crystal, space group, case, functional, remark, result
gallium mononitride, -, "defect pair of a F-for-N substitution and a Sc-for-Ga substitution (FN–ScGa), total spin moment of 1 μB in the +1 charge state and 0 μB in the 0 charge state", DD-r2SCAN, one charge is never the lowest (negative U); it has rearranged away from the named sites, transition level above valence band (+1/0) 2.71 eV; transition level below conduction band (+1/0) 0.98 eV
alpha-quartz SiO2, P3221, "C on O's site next to P on Si's site, net spin 2 μB at charge +1 and 1 μB at charge 0", HISS, this method missed its lab check, transition level above valence band (+1/0) 4.03 eV; transition level below conduction band (+1/0) 4.94 eV
cubic CdMg3Te4, "P-43m, no. 215", "Zn interstitial defect (Zn_{i}), alloy with ordered site occupancies", DFT-HSE06, "a lower state may be missing; spin-orbit coupling matters here, and is left out; the host's gap may be too narrow; this method missed its lab check", transition level above valence band (+2/0) 1.67 eV; transition level below conduction band (+2/0) 1.08 eV
monoclinic Al3N4Y, "Cm, no. 8", "Li-for-Y substitution (LiY), alloy with ordered site occupancies", DD-RSH-CAM, a charge may not be stable; not converged with the cell's size, transition level above valence band (0/-1) 2.33 eV; transition level below conduction band (0/-1) 1.93 eV
MgZnO2, Pmc21, "Ta on Zn's site, an ordered alloy", DFT-HSE06, "spin-orbit coupling matters here, and is left out; less sure for a partly filled d or f shell; a lower state may be missing; the host's gap may be too narrow", transition level above valence band (+3/+2) 3.11 eV; transition level below conduction band (+3/+2) 0.76 eV; transition level above valence band (+2/+1) 3.42 eV; transition level below conduction band (+2/+1) 0.45 eV
hexagonal La2O3, P-3m1, Ir on La's site, DD-RSH-CAM, "spin-orbit coupling matters here, and is left out; less sure for a partly filled d or f shell; r2SCAN misplaces the host's 4f levels; the host's gap may be too wide", transition level above valence band (-2/-4) 4.80 eV; transition level below conduction band (-2/-4) 1.43 eV
rhombohedral barium metatitanate, -, Li interstitial defect (Li_{i}), DD-RSH-CAM, a lower state may be missing; not converged with the cell's size; this method missed its lab check, transition level above valence band (+1/0) 4.01 eV; transition level below conduction band (+1/0) 1.18 eV
freestanding 2H-phase WS2 monolayer with one W atom replaced by Ti under 2% in-plane biaxial compression, -, -, DFT-HSE06, depends on the cell's size; such values missed their lab check, transition level above valence band (+1/0) -0.11 eV; transition level below conduction band (+1/0) 2.66 eV; transition level relative to the vacuum level (+1/0) -6.14 eV
InGaZnO4, P2/m, "Hf on In's site next to interstitial O, with its cations ordered, on the In site with 6 O neighbours at a mean 2.19 Å, net spin 1 μB at charge +2 and 0 μB at charge +1", HISS, this method missed its lab check, transition level above valence band (+2/+1) 0.99 eV; transition level below conduction band (+2/+1) 3.05 eV
wurtzite AlN, P63mc, "Si on Al's site next to Zr on Al's site, in its lowest form at each charge", DD-r2SCAN, not checked against measurements, transition level above valence band (+1/0) 5.27 eV; pressure coefficient of the transition level's height above the valence band (+1/0) 7 meV/GPa; pressure coefficient of the transition level's depth below the conduction band (+1/0) 37 meV/GPa
antiferroelectric lead(II) zirconate, -, N interstitial defect (N_{i}), r2SCAN with HSE06 band edges, a lower state may be missing; the host's gap is unsure; the guest may have taken a host atom's site, transition level above valence band (-1/-3) 2.41 eV; transition level below conduction band (-1/-3) 1.45 eV
elemental silicon, -, "defect pair of a substitutional Al atom and a substitutional Pt atom (AlSi–PtSi), total spin moment of 0 μB in the +1 charge state and 1 μB in the 0 charge state", DD-r2SCAN, -, transition level above valence band (+1/0) 0.32 eV; transition level below conduction band (+1/0) 0.83 eV
3C-carborundum, -, "Mo-for-Si substitution (MoSi), total spin moment of 0 μB in the +2 charge state and 1 μB in the +1 charge state", DFT-HSE06, -, transition level above valence band (+2/+1) 0.63 eV; transition level below conduction band (+2/+1) 1.60 eV
zircon-type ZrSiO4, -, Mo-for-Si substitution (MoSi), DD-RSH-CAM, less sure for a partly filled d or f shell; the carriers may be the host's own; a charge may not be stable, transition level above valence band (-1/-2) 7.41 eV; transition level below conduction band (-1/-2) 0.59 eV; transition level above valence band (-2/-4) 7.55 eV; transition level below conduction band (-2/-4) 0.45 eV
theta-aluminum(III) oxide, -, "defect pair of a Si-for-Al substitution and a Si-for-Al substitution (SiAl–SiAl), lowest-energy structure taken separately for each charge", DFT-HSE06, its two charges lie on unlike sites or axes; not checked against measurements, transition level above valence band (0/-2) 6.28 eV; pressure coefficient of the transition level's height above the valence band (0/-2) 54 meV/GPa; pressure coefficient of the transition level's depth below the conduction band (0/-2) -9 meV/GPa
tetragonal hafnium(IV) silicate, "I4_1/amd, no. 141", "Ti-for-Hf substitution (TiHf), total spin moment of 1 μB in the -1 charge state and 2 μB in the -2 charge state", DFT-r2SCAN, this method missed its lab check, transition level above valence band (-1/-2) 5.58 eV; transition level below conduction band (-1/-2) 0.41 eV
rhombohedral lanthanum aluminium oxide, -, C-for-La substitution (CLa), DFT-HSE06, r2SCAN misplaces the host's 4f levels; a charge may not be stable; the host's gap may be too narrow; this method missed its lab check, transition level above valence band (-2/-3) 5.35 eV; transition level below conduction band (-2/-3) 0.13 eV
rhombohedral dibismuth tritelluride, "R-3m, no. 166", Nb-for-Bi substitution (NbBi), DFT-HSE06, "spin-orbit coupling matters here, and is left out; less sure for a partly filled d or f shell; a charge may not be stable; this method missed its lab check", transition level above valence band (+2/+1) 0.24 eV; transition level below conduction band (+2/+1) 0.62 eV; transition level above valence band (+1/0) 0.40 eV; transition level below conduction band (+1/0) 0.47 eV; transition level above valence band (0/-1) 0.81 eV; transition level below conduction band (0/-1) 0.05 eV
rutile GeO2, P42/mnm, "Ga on Ge's site next to Si on Ge's site, in its lowest form at each charge", DD-r2SCAN, not checked against measurements, transition level above valence band (+1/0) 0.67 eV; pressure coefficient of the transition level's height above the valence band (+1/0) -9 meV/GPa; pressure coefficient of the transition level's depth below the conduction band (+1/0) 62 meV/GPa
ZnTe, F-43m, "vacancy of Zn next to a vacancy of Zn, in its lowest form at each charge", DD-r2SCAN, the pair may not be bound; not checked against measurements, transition level above valence band (-3/-4) 1.84 eV; pressure coefficient of the transition level's height above the valence band (-3/-4) 15 meV/GPa; pressure coefficient of the transition level's depth below the conduction band (-3/-4) 90 meV/GPa
C, Fd-3m, "Mg on C's site next to Sn on C's site, in its lowest form at each charge", DD-r2SCAN, -, transition level above valence band (0/-1) 4.87 eV; pressure coefficient of the transition level's height above the valence band (0/-1) 10 meV/GPa; pressure coefficient of the transition level's depth below the conduction band (0/-1) -4 meV/GPa
alpha-Ga2O3, R-3c, interstitial Ag, r2SCAN with HSE06 band edges, a lower state may be missing; less sure for a partly filled d or f shell; an unsure finite-size correction; the host's gap may be too narrow, transition level above valence band (+3/+2) 1.56 eV; transition level below conduction band (+3/+2) 3.07 eV
ceria (ceric oxide), -, Pd interstitial defect (Pd_{i}), r2SCAN with HSE06 band edges, a lower state may be missing; less sure for a partly filled d or f shell; r2SCAN misplaces the host's 4f levels; a charge may not be stable; the host's gap may be too narrow, transition level above valence band (+3/+2) 1.26 eV; transition level below conduction band (+3/+2) 2.37 eV; transition level above valence band (+1/0) 2.52 eV; transition level below conduction band (+1/0) 1.11 eV; transition level above valence band (0/-1) 2.76 eV; transition level below conduction band (0/-1) 0.87 eV
magnesium monoxide, -, "Co-for-Mg substitution (CoMg), spin state with total moment 2 μB for defect charge +1 and 3 μB for defect charge 0, metastable form of the defect at charge +1", HISS, a lower electronic state was found; this method missed its lab check, transition level above valence band (+1/0) 1.70 eV; transition level below conduction band (+1/0) 6.11 eV